Crystal, Theory, Remark, Result
Fm-3m Ca(100) on P4/nmm TaMoN(001), r2SCAN+rVV10, -, work of separation per unit area 1.24 J/m^2; shortest distance across the interface 2.41 Å; work function of Ca minus that of TaMoN 0.10 eV
Al0.375Ga0.625As0.625Sb0.375/In0.25Ga0.75As0.6875Sb0.3125 on InP(001), HSE06 with spin–orbit coupling, -, barrier height for electrons going from Al0.375Ga0.625As0.625Sb0.375 to In0.25Ga0.75As0.6875Sb0.3125 -0.502 eV; barrier height for holes going from Al0.375Ga0.625As0.625Sb0.375 to In0.25Ga0.75As0.6875Sb0.3125 -0.169 eV; computed bandgap of Al0.375Ga0.625As0.625Sb0.375 1.221 eV; computed bandgap of In0.25Ga0.75As0.6875Sb0.3125 0.550 eV
P4mm BaTiO3(110) on Pnma LaGaO3(100), r2SCAN+rVV10, -, work of separation per unit area 3.04 J/m^2; shortest distance across the interface 1.99 Å; interface dipole (ID) -0.27 eV
TaB/GaAs (110) interface, r2SCAN meta-GGA, -, specific interfacial energy 1.85 J/m^2
largely disordered Be3Al on amorphous HfSiO4 with 2 O/nm² between them, r2SCAN meta-GGA, a learned potential made the glass, work function of the metal surface exposed by separating the interface 4.392 eV; ideal work of separation with unrelaxed surfaces 2.548 J/m^2
Al0.125Ga0.875N/In0.125Al0.875N on GaN(0001), HSE06 with spin–orbit coupling, this method failed a lab check: barrier for holes, barrier height for holes going from Al0.125Ga0.875N to In0.125Al0.875N 0.376 eV
fluorite-type CaF2 (111) covered by Be (0001), r2SCAN+rVV10 with HSE06 band edges, -, n-type barrier height 3.97 eV
orthorhombic Rb2S3 (100) on a TiO2 (101) (I41/amd) substrate, r2SCAN+rVV10 with HSE06 band edges, -, barrier height for holes going from Rb2S3 to TiO2 2.99 eV; barrier height for electrons going from TiO2 to Rb2S3 1.80 eV